Calculated properties

Calculations on a near-interface Ga dangling bond with three N back-bonds at SiO$_2$ on both polar faces of Al$_{0.25}$Ga$_{0.75}$N (0.6 Å into the Al0.25Ga0.75N from interface 1, the metal face, (0001), of Al0.25Ga0.75N against SiO2, total charge 0, reaction: among the atoms of Ga• + H2O, a step that breaks Ga-O and O-H and forms Al-O, Ga-H, Ga-O and Ga-O) with r2SCAN + harmonic transition-state theory (remark: one path at one site in one model; a more direct path may be much lower; may include a change elsewhere in the stack; the reactants have a lower arrangement; only H's modes are counted, with one too many at the saddle; no tunnelling; not checked against measurements) yield a KIE (k$_H$/k$_D$) of the forward reaction at 125 °C of 4.3 and a KIE (k$_H$/k$_D$) of the forward reaction at 400 °C of 2.0. With r2SCAN + harmonic transition-state theory, we obtain for a Si dangling bond (backed by two Si and one O) near the interface of La-doped HfO2/SiO2 on Si(001) (0.5 Å into the Si from interface 1, the upper (001) face of Si against SiO2, total charge 0, reaction: Si-H → bare Si + H in a nearby bond) (remark: one path at one site in one model; only H's modes are counted; no tunnelling; the same calculation in HSE06 missed its lab check) a KIE (k$_H$/k$_D$) of the forward reaction at 125 °C of 1.8, a KIE (k$_H$/k$_D$) of the forward reaction at 400 °C of 1.6, a ratio of reverse rate constants for H and D, k$_r$(H)/k$_r$(D), at 125 °C of 1.7 and a ratio of reverse rate constants for H and D, k$_r$(H)/k$_r$(D), at 400 °C of 1.5. With r2SCAN + harmonic transition-state theory, we obtain for a Si dangling bond back-bonded to three Si atoms near the SiO$_2$/Si(001) interface (0.7 Å into the Si from interface 2, total charge 0, reaction: Si-H → bare Si + H in a nearby bond) (remark: one path at one site in one model; only H's modes are counted; no tunnelling; the same calculation in HSE06 missed its lab check) a KIE (k$_H$/k$_D$) of the forward reaction at 125 °C of 1.9 and a KIE (k$_H$/k$_D$) of the forward reaction at 400 °C of 1.6. Calculations on a Si dangling bond (backed by three Si, a centre of the Pb family) near the interface of SiO$_2$/Si$_{0.75}$Ge$_{0.25}$(110) strained to Si (0.7 Å into the Si0.75Ge0.25 from interface 2, total charge -1, reaction: Si-H → H in one of that atom's back bonds) with r2SCAN + harmonic transition-state theory (remark: one path at one site in one model; a carrier stays in the bands, so the reacting atoms have another charge; only H's modes are counted, with one too many at the saddle; no tunnelling; the same calculation in HSE06 missed its lab check) yield a KIE (k$_H$/k$_D$) of the forward reaction at 125 °C of 1.2 and a KIE (k$_H$/k$_D$) of the forward reaction at 400 °C of 1.1. Calculations on silicon dangling bond with two Si neighbors and one O neighbor, near the interface between Si(001) and Al$_2$O$_3$ (0.6 Å into the Si from interface 1, the upper (001) face of Si against Al2O3, total charge -1, reaction: Si-H + H in a bond of the channel → bare Si + H2) with r2SCAN + harmonic transition-state theory (remark: one path at one site in one model; the bonds that change differ from those named; only H's modes are counted; no tunnelling; the same calculation in HSE06 missed its lab check) yield a KIE (k$_H$/k$_D$) of the forward reaction at 125 °C of 3.8, a KIE (k$_H$/k$_D$) of the forward reaction at 400 °C of 2.2, a ratio of reverse rate constants for H and D, k$_r$(H)/k$_r$(D), at 125 °C of 3.5 and a ratio of reverse rate constants for H and D, k$_r$(H)/k$_r$(D), at 400 °C of 2.6. Calculations on an O vacancy near the interface of amorphous SiO$_2$ on monolayer MoS$_2$ (2.5 Å into the amorphous SiO2 from interface 1, total charge 0, reaction: Si-Si + HCl → Si-Cl + H-Si) with r2SCAN+rVV10 + harmonic transition-state theory (remark: one path at one site in one model; only H's modes are counted; no tunnelling; not checked against measurements) yield a KIE (k$_H$/k$_D$) of the forward reaction at 125 °C of 2.4, a KIE (k$_H$/k$_D$) of the forward reaction at 400 °C of 1.9, a ratio of reverse rate constants for H and D, k$_r$(H)/k$_r$(D), at 125 °C of 2.6 and a ratio of reverse rate constants for H and D, k$_r$(H)/k$_r$(D), at 400 °C of 1.9. With r2SCAN + harmonic transition-state theory, we obtain for an As dangling bond (back-bonded to two Ga and one Al) near the Al$_2$O$_3$/As-terminated GaAs(001) interface (1.0 Å into the GaAs from interface 2, the lower As-terminated (001) face of GaAs against Al2O3, total charge +1, reaction: among the atoms of As-H, a step that breaks As-H and forms As-H and As-As) (remark: one path at one site in one model; a more direct path may be much lower; only H's modes are counted; no tunnelling; not checked against measurements) a KIE (k$_H$/k$_D$) of the forward reaction at 125 °C of 1.9, a KIE (k$_H$/k$_D$) of the forward reaction at 400 °C of 1.6, a ratio of reverse rate constants for H and D, k$_r$(H)/k$_r$(D), at 125 °C of 2.8 and a ratio of reverse rate constants for H and D, k$_r$(H)/k$_r$(D), at 400 °C of 1.9. With r2SCAN + harmonic transition-state theory, we obtain for a Ga DB (As_2O back-bonded) near Al$_2$O$_3$/In$_{0.5}$Ga$_{0.5}$As(001) with cation termination (0.5 Å into the In0.5Ga0.5As from interface 1, the upper cation-terminated (001) face of In0.5Ga0.5As against Al2O3, total charge 0, reaction: Ga-H + HF → Ga-F + H2) (remark: one path at one site in one model; only H's modes are counted, with one too many at the saddle; no tunnelling; not checked against measurements) a KIE (k$_H$/k$_D$) of the forward reaction at 125 °C of 1.4, a KIE (k$_H$/k$_D$) of the forward reaction at 400 °C of 1.2, a ratio of reverse rate constants for H and D, k$_r$(H)/k$_r$(D), at 125 °C of 1.0 and a ratio of reverse rate constants for H and D, k$_r$(H)/k$_r$(D), at 400 °C of 1.1. Calculations on an N dangling bond (backed by two Si) near the interface of Si3N4 on GaN(1-100) (3.1 Å into the amorphous Si3N4 from interface 1, total charge 0, reaction: N• + H2 → N-H + H) with r2SCAN + harmonic transition-state theory (remark: one path at one site in one model; only H's modes are counted, with one too many at the saddle; no tunnelling; not checked against measurements) yield a KIE (k$_H$/k$_D$) of the forward reaction at 125 °C of 1.3, a KIE (k$_H$/k$_D$) of the forward reaction at 400 °C of 1.2, a ratio of reverse rate constants for H and D, k$_r$(H)/k$_r$(D), at 125 °C of 0.9 and a ratio of reverse rate constants for H and D, k$_r$(H)/k$_r$(D), at 400 °C of 0.9. With r2SCAN + harmonic transition-state theory, we obtain for normal Si-O bond near the interface of a-Hf$_{0.5}$Zr$_{0.5}$O$_2$ on a-SiO$_2$ (1.5 Å into the amorphous SiO2 from interface 1, total charge 0, reaction: Si-O + H2 → Si-H + H-O) (remark: one path at one site in one model; only H's modes are counted; no tunnelling; not checked against measurements) a KIE (k$_H$/k$_D$) of the forward reaction at 125 °C of 1.8, a KIE (k$_H$/k$_D$) of the forward reaction at 400 °C of 1.9, a ratio of reverse rate constants for H and D, k$_r$(H)/k$_r$(D), at 125 °C of 3.9 and a ratio of reverse rate constants for H and D, k$_r$(H)/k$_r$(D), at 400 °C of 2.5. With r2SCAN + harmonic transition-state theory, we obtain for a Si dangling bond (backed by two N and one O) near the interface of Si4O5N2 on Si(001) (1.9 Å into the amorphous Si4O5N2 from interface 1, total charge 0, reaction: Si-F + H2O → Si-OH + HF) (remark: one path at one site in one model; only H's modes are counted, with one too many at the saddle; no tunnelling; not checked against measurements) a KIE (k$_H$/k$_D$) of the forward reaction at 125 °C of 2.2, a KIE (k$_H$/k$_D$) of the forward reaction at 400 °C of 1.6, a ratio of reverse rate constants for H and D, k$_r$(H)/k$_r$(D), at 125 °C of 1.8 and a ratio of reverse rate constants for H and D, k$_r$(H)/k$_r$(D), at 400 °C of 1.4.